Calculated properties

In2AlAs3 (space group I-4m2), neutral Al-on-In antisite, 30-atom cell, from the pure elements by PBE => E_f -0.46 eV
Ge3Si3N8 (space group P-6, no. 174), neutral V_N center (next to 3 Ge), 28-atom supercell, elemental reference states by PET-OMat-S+D3(BJ) (machine-learned potential) => E_f 2.73 eV
Hf3ZrC2N2 (space group Pmm2, no. 25), neutral V_Hf center (site 3 of 3), 32-atom supercell, elemental reference states by r2SCAN => E_f 4.59 eV
rock-salt LaSb (space group Fm-3m), neutral H interstitial, 32-atom cell, Sb-rich by LDA (remark: doubtful: it includes the strain energy of another functional's geometry) => E_f 0.44 eV
TaWMoP3 (space group P3m1, no. 156), neutral W_Ta center, 24-atom supercell, elemental reference states by WC (remark: doubtful: it includes the strain energy of another functional's geometry) => E_f 0.98 eV
SiSn (space group Cm, no. 8), neutral V_Sn center (site 5 of 5), tin-rich, 30 atoms/cell by PET-OMAD-S (machine-learned potential) => E_f -0.05 eV
milotaite (PdSbSe), neutral V_Se center, 24-atom supercell, elemental reference states by AM05 (remark: doubtful: it includes the strain energy of another functional's geometry) => E_f 1.97 eV
Sn3Se2Te (space group Immm), neutral Sn vacancy (site 2 of 2), 30-atom cell, from the pure elements by r2SCAN (remark: doubtful) => E_f 0.08 eV